DFT results

AuSbS2 (100) (P-1, no. 2), 10.7 Å film / HSE06 hybrid DFT / calculated band gap 2.17 eV
Al2Ni (100) (I4/mmm, no. 139), 8.0 Å film / r2SCAN meta-GGA / calculated band gap 0.00 eV
Li2WO4 (R-3) / PBE0 / calculated band gap 7.56 eV; vs measured: optical gap 4.1 eV (direct-transition Tauc fit, Kubelka-Munk Tauc plot)
VW2GeSi5 (I4mm), (110) surface, 9.0 Å film / rMS-RPBEl / calculated band gap 0.00 eV
Ir, (0001) film, about 13 Å thick, with Pd for the outermost Ir / HSE06 hybrid DFT / calculated band gap 0.00 eV
CdMg2CaTe4 (I4/mmm, no. 139) / HSE06 hybrid DFT / calculated band gap 0.75 eV
Zr4CN2O (Cmmm, no. 65) / DFT (PBEsol) / calculated band gap 0.00 eV
Ga2Co4Mn2C (101) (I4/mmm, no. 139), 16.8 Å film / HSE06 hybrid DFT / calculated band gap 0.00 eV